monoclinic Li4MnTiO6 (space group C2, monoclinic) by r2SCAN+U → 3d orbital population per Mn atom (occupied states) 4.8, Mn 3d-band center vs. VBM (occupied states) -3.53 eV, 3d orbital population per Ti atom (occupied states) 1.9, Ti 3d-band center vs. VBM (occupied states) -3.08 eV, 2p orbital population per O atom (occupied states) 5.1, O 2p-band center vs. VBM (occupied states) -2.19 eV